Simulation summary

amorphous InGaZnO$_{4}$ with a low mass density of 5.24 g cm⁻³, Ga atom (bonded to 4 O; 2.79 Å from the defect) at an O vacancy holding one H (charge -1; as H on metal; the missing O was bonded to 2 In and 2 Zn; nearest metals In at 1.7 Å, Zn at 1.8 Å, In at 2.1 Å, Zn at 2.3 Å and Ga at 3.4 Å) | DFT (r2SCAN) (remark: such values missed their lab check; a learned potential made the glass; it may ionize in a larger cell; metals trap two of the electrons, and in HSE06 such forms are almost never as stable as charge +1) | ⁷¹Ga quadrupolar coupling constant C_Q 15.2 MHz | asymmetry parameter η of the electric field gradient tensor 0.43
wurtzite ZnO [P6$_{3}$mc], complex of nitrogen incorporated on the oxygen sublattice and interstitial hydrogen, charge +1, spin 1/2, about Cs symmetry, nucleus: Zn with 3 O at 1.96 to 1.98 Å and 1 N at 1.98 Å, 1.98 Å from the atom with the most spin, mean of 2 alike | DD-PBE0 on HSE06 geometries | ⁶⁷Zn quadrupolar coupling constant C$_{Q}$ 4.99 MHz | atomic spin population (Voronoi partitioning) 0.011 electrons
*CH$_{3}$C(O)N → *CH$_{3}$CO + *N over Ni(111) | rev-vdW-DF2 (remark: this method missed its lab check) | E$_{TS}$ − E$_{IS}$, with the adsorbed reactant as initial state 0.99 eV
β-Si$_{3}$N$_{4}$(0001) passivated by 6.0 NH$_{2}$ and 6.0 NH per nm², etch step (*N)2SiF2 + H2(g) → (*N)SiHF2 + *NH (H2 breaking the Si-N back bond; once the site has reacted with 1 HF; the site also has a dative bond to *NH2), 1.50 nm² cell | ωB97M-V//r2SCAN+rVV10 with a CCSD(T) cluster correction (remark: not checked against measurements; other bonds change too) | reaction energy with the separated reactants as the zero of energy -0.11 eV
adsorbed NH$_{3}$ on the (111) surface of rhodium, 1.01 nm² cell | RPBE//rev-vdW-DF2 | mean energy of adsorption per adsorbed species at 7.0 nm⁻² (more negative = stronger binding, zero = unbound) 0.00 eV
gas-phase reaction Y(OtBu)3 → Y(OH)(OtBu)2 + Me2C=CH2 | PBE0-D3(BJ) (remark: not checked against measurements) | enthalpy change of the reaction at 298 K 71.7 kJ mol⁻¹ | ΔS of reaction at T = 298 K and p = 1 bar 180 J/(mol K)
HfN [Fm$\bar{3}$m], vacancy-mediated migration of molybdenum, on Hf's site, paired with a vacancy of Hf | RPBE on r2SCAN geometries (remark: not checked against measurements; activation energies built on it missed their lab check) | migration barrier in all three dimensions 3.86 eV | peak energy of the highest impurity–vacancy exchange step, measured from the most strongly bound impurity–vacancy pair 3.86 eV
Si [Fd$\bar{3}$m], in uniaxial strain normal to (100), lateral lattice held | DFT (r2SCAN) | volume change at 1.2% tensile strain 1.2 % | volume change at 3% tensile strain 3.0 % | volume change at 6% tensile strain 6.0 % | volume change at 9% tensile strain 9.0 % | volume change at 12% tensile strain 12.0 % | volume change at 15% tensile strain 15.0 %
Ge-substituted wurtzite AlN (cation-site fraction 12.5%) with compensating cation vacancies (cation-site fraction 4.17%), stress-free, one quasi-random Al40Ge6N48 cell, lowest unconstrained path found for polarization reversal in 48 formula units | HSE06 on r2SCAN+rVV10 geometries (remark: not checked against measurements) | energy barrier for polarization reversal 80.1 meV per formula unit
H⁺ dissociation from aqueous [Ge(H$_{3}$SiO$_{4}$)(OH)$_{4}$]⁻ to form [Ge(H$_{2}$SiO$_{4}$)(OH)$_{4}$]²⁻, ligand, in any protonation state: silicate | LC-ωPBE-D3(BJ)/SMD//B3LYP-D4 with no outer waters and a literature proton hydration energy (remark: the same calculation in ωB97M-V/SMD missed its lab check; the method's mean absolute error on like measurements is 4.1 log units) | −log₁₀ K$_{a}$ (T = 25 °C) 18.2
dipolar dissociation (DD) channel e⁻ + NbO(NH$_{2}$)$_{3}$ → O⁻ + [Nb(NH$_{2}$)$_{3}$]⁺ + e⁻ (gas phase) | PBE0-D3(BJ)//ωB97X-D3(BJ) (remark: not checked against measurements; a structure keeps a stray imaginary mode) | thermochemical threshold E$_{th}$(0 K) 12.08 eV
reaction MoH2(Cp)* → MoH(Cp)* + H* on Mo(111) | optB88-vdW//rev-vdW-DF2 (remark: this method puts whole depositions too far uphill) | surface reaction energy ΔE, each adsorbate in its own cell -0.14 eV
elementary step CHCCCHCC* + * → CCCHCC* + CH* on Ru(10$\bar{1}$1) | rev-vdW-DF2 (remark: this method missed its lab check; no saddle, as the path falls straight to the products) | ΔE$_{max}$ of the proposed path vs. adsorbed reactant 1.01 eV
amorphous gallium zinc oxide with an atomic Ga:Zn ratio of 2:1, Zn atom (bonded to 3 O; 3.64 Å from the defect) at interstitial H (charge -1; as H on metal; nearest metals Ga at 1.7 Å, Ga at 1.8 Å, Ga at 3.2 Å, Ga at 3.3 Å and Ga at 3.6 Å) | HSE06 on r2SCAN geometries (remark: such values missed their lab check; a learned potential made the glass; usually not the lowest form at this charge; includes a lasting rearrangement of the glass) | ⁶⁷Zn quadrupole coupling C_Q (eQV_zz/h) 56.6 MHz
a-SiO$_{2}$ (normal density, bond-switching model), one Kr atom, at one cell's bottleneck, in a ring of 7 Si and 7 O atoms, centred 2.3 Å from the nearest atom of the undisturbed glass, closest contact Kr to O 2.68 Å | PBE0-D3(BJ) on r2SCAN+rVV10 geometries (remark: the same calculation in r2SCAN+rVV10 missed its lab check on average over such films; the glass is a bond-switching model) | permeation activation energy E$_{P}$ (maximum along the most favorable pathway through the glass, measured from the free gas) 1.55 eV | migration energy E$_{m}$ (deepest site to the peak of the lowest-barrier path across the glass) 1.65 eV
Nb$_{4}$N$_{5}$ [I4/m] | rev-vdW-DF2 | ω$_{max}$ (no LO–TO splitting) 676 1/cm | phonon zero-point energy 0.069 eV atom⁻¹ | vibrational contribution to the molar entropy at 298 K, per mole of formula units 162.0 J/(mol K)